β-Si$_{3}$N$_{4}$(0001) surface with 6.0 NH$_{2}$ and 6.0 NH groups per nm², C atom (in C6H18N3Zr; bonded to 3 H and N; one of 2 alike) of the adsorbed product of the step N-Zr(NEtMe)3* + NH3 → N-Zr(NH2)(NEtMe)2* + HNEtMe (earlier: Zr(NEtMe)4 binds at N-H and loses NEtMe as HNEtMe), adsorbed at an areal density of 0.67/nm² by r2SCAN ΔSCF on r2SCAN+rVV10 geometries (remark: its lab check passed, but had no case like this; the product may have lower forms) -> E$_{B}$(C 1s) (adsorbate-free surface E$_{vac}$ = 0, calibrated to one experimental line) 289.24 eV
Cl_O in amorphous In-Ga-Zn-O (In:Ga:Zn = 1:2:1), oxygen position formerly bound to two gallium atoms at 1.84 and 1.93 Å, indium at 2.10 Å and zinc at 2.30 Å by HSE06 (relaxed in HSE06) (remark: a learned potential made the glass; not checked against measurements; one site in one model; includes a lasting rearrangement of the glass) -> Fermi level, counted upwards from the conduction band minimum, at which the ion takes two electrons and parts into a neutral O vacancy and a distant ion (charge +1) 0.37 eV
a shorted capacitor of polar (Pca21) Hf0.5Zr0.5O2 (111) between Ru(0001) electrodes, 6 cation planes thick, ordered alloy, hcp Ru strained to fit the film, abrupt single-domain model, polarization counted from cubic fluorite, with Sc in place of all the outermost cations and 1/2 O removed for each outermost cation at its top interface, polarized away from the top interface by RPBE on r2SCAN+rVV10 geometries (remark: not checked against measurements) -> out-of-plane E-field in the film (negative if depolarizing) -1.4 MV/cm
α-Al2O3 (R-3c), Ca on Al's site next to Hf on Al's site, charge +2, spin 1, about C1 symmetry, nucleus: Al with 6 O at 1.79 to 2.20 Å, 2.2 Å from the atom with the most spin by HSE06 -> e²qQ/h of ²⁷Al -6.78 MHz, η$_{Q}$ 0.82, integrated spin magnetization in the atom's Voronoi volume -0.006 electrons, N$_{s}$↑ − N$_{s}$↓ in the atom's PAW sphere -0.003 electrons, p contribution to the site's PAW-sphere spin magnetisation -0.004 electrons, N$_{d}$↑ − N$_{d}$↓ in the atom's PAW sphere -0.001 electrons
zinc blende AsGa, gallium–tellurium defect pair ($\mathrm{Ga_{As}}$–$\mathrm{Te_{As}}$), lowest-energy configuration for each charge state by DD-r2SCAN -> lowest of the three principal elastic dipole components, charge -1, Fermi level pinned to the VBM (positive = lattice dilation) 8.0 eV, middle of the three eigenvalues of the elastic dipole P, charge state q = -1, Fermi level pinned at the VBM, P > 0 for expansion 8.2 eV, highest elastic dipole principal value for the defect with charge -1, Fermi level at the top of the valence band (expansion positive) 8.4 eV
the Ni adatom on Ni/Si-terminated δ-Ni2Si(101), ideal cut, lowest-energy termination by RPBE + transition-state theory with r2SCAN vibrations (remark: the same calculation in r2SCAN missed its lab check on pure metals' adatoms; a lower path may exist; uses lower magnetic states in which it wasn't relaxed) -> log10 of the surface-defect hopping diffusivity in cm²/s at 300 °C, transverse to [010] -12.8, log10 of the surface-layer thickness–diffusivity product for mass transport (δD, cm^3 s^-1), 100 °C, across [010], at exact stoichiometry -33.7, log10 of the surface-layer thickness–diffusivity product for mass transport (δD, cm^3 s^-1), 300 °C, across [010], at exact stoichiometry -25.0, log10 of the surface-layer thickness–diffusivity product for mass transport (δD, cm^3 s^-1), 400 °C, across [010], at exact stoichiometry -22.6
hydroxylated monoclinic ZrO2(-111), with 4.5 bridging OH per nm², surface Zr atom (bonded to 6 O, and to N of the adsorbate; 1.5 Å below the adsorbate-free surface's top heavy atom) beside the adsorbed product of the step O-Zr(C5H5)(NMe2)2* + O3 → O-Zr(C5H5)(NMe2)(NMeCH2-OOOH)* (earlier: ZrCp(NMe2)3 binds at O-H and loses NMe2 as HNMe2), coverage 0.75 per nm² by r2SCAN+rVV10 (remark: the product may have lower forms) -> minimum Zr–O bond length 2.07 Å, longest Zr–O bond length 2.25 Å, bond length between surface Zr and adsorbate N 2.43 Å
o-HfO$_{2}$ (Pca2$_{1}$), substitutional lanthanum impurity at the hafnium site, charge 0, spin 1/2, about C1 symmetry, nucleus: O with 1 O at 2.08 Å, 2 Hf at 2.09 to 2.10 Å and 1 La at 2.32 Å, with the most spin by r2SCAN on HSE06 geometries (remark: a lower, rearranged state exists; the electron may be partly the host's own; in a test radical the isotropic part was over 25% off the all-electron value) -> ¹⁷O isotropic hyperfine coupling constant -80.4 MHz, anisotropic part b of the ¹⁷O hyperfine interaction (A∥ = a$_{iso}$ + 2b) -81.0 MHz
Nb in place of one Ti atom 2.2 Å below the TiN(100) surface by BEEF-vdW on rescaled rev-vdW-DF2 geometries (remark: the same calculation in rev-vdW-DF2 missed its lab check on pure metals; run without spin, though it may be magnetic; reference state: run without spin, though it may be magnetic) -> solute segregation energy (zero at the corresponding site 4.2 Å deep, negative where this site is more stable) -0.02 eV
clean (111) surface of aluminum, band of the symmetric C-H stretch of CH3 bonded to Si (3 modes per cell) at the reacting site before the step SiMe3* → SiMe2* + Me* (earlier: SiMe3(NMe2) dissociates at its bond to NMe2), lateral cell size 1.1 nm² by r2SCAN+rVV10 (remark: such values missed their lab check in r2SCAN+rVV10) -> ω$_{harm}$ (lowest mode of the band) 2984 cm-1, highest harmonic frequency in the band 3002 cm-1
magnesium zinc selenide MgZn$_{7}$Se$_{8}$ (F$\bar{4}$3m), substitutional gold impurity at the magnesium site, ordered alloy, chemical potentials referenced to the elemental phases by rev-vdW-DF2 with HSE06 band edges (remark: not checked against measurements) -> defect formation energy E^f for a mid-gap Fermi level 3.53 eV, energetically most favorable charge state, Fermi level halfway between VBM and CBM -1 e
rutile GeO$_{2}$, substitutional molybdenum impurity at the germanium site, charge 0, spin 1, about D2h symmetry, nucleus: Ge with 6 O at 1.86 to 1.91 Å, 3.47 Å from the atom with the most spin, mean of 4 alike by DD-PBE0 on HSE06 geometries -> nuclear quadrupole coupling constant C$_{Q}$ of ⁷³Ge 18.8 MHz, integrated spin magnetization in the atom's Voronoi volume 0.005 electrons
bare Ru(0001), band of the skeletal bend at Si bonded to three F and two Ru (mixed with the Ru-F stretch of F bonded to Ru and Si; the lower in wavenumber of 2 such; one mode per cell) at the reacting site before the step F* + SiF3* → SiF4 (earlier: SiF4 dissociates at its bond to F), 1.0 nm² cell by rev-vdW-DF2 (remark: such values missed their lab check in r2SCAN+rVV10) -> harmonic normal-mode frequency 291 cm-1
4H-CSi (P6$_{3}$mc), boron–gallium defect pair ($\mathrm{B_{Si}}$–$\mathrm{Ga_{Si}}$), 4H polytype, charge -1, spin 1/2, on the hexagonal site of Si and the hexagonal site of Si, about C1 symmetry, nucleus: Ga with 4 C at 1.98 to 2.15 Å, part of the defect, 2.15 Å from the atom with the most spin by DD-PBE0 on HSE06 geometries (remark: the isotropic part lacks core polarization) -> isotropic hf interaction constant a of ⁶⁹Ga -107 MHz, dipolar hyperfine coupling T(⁶⁹Ga) (A∥ = A$_{iso}$ + 2T) 38.2 MHz
Ge(100)-(2×1) with 0.5 ML SH and 0.5 ML H (one of each on every dimer, SH all on one side of the row), band of the Ge-S stretch of SH bonded to Ge (4 modes per cell), lateral cell size 1.3 nm² by r2SCAN+rVV10 -> ω$_{harm}$ (lowest mode of the band) 359 cm-1, highest harmonic frequency in the band 383 cm-1
beta-Ga$_{2}$O$_{3}$, hafnium–magnesium defect pair ($\mathrm{Hf_{Ga}}$–$\mathrm{Mg_{Ga}}$), charge +1, spin 1/2, on the Ga site with 6 O at a mean 2.00 Å and the Ga site with 6 O at a mean 2.00 Å, about C1 symmetry, nucleus: Mg with 6 O at 1.98 to 2.12 Å, part of the defect, 2.12 Å from the atom with the most spin by HSE06 (remark: the sign means little, as η is near 1) -> ²⁵Mg quadrupolar coupling constant C$_{Q}$ 7.06 MHz, η$_{Q}$ 0.96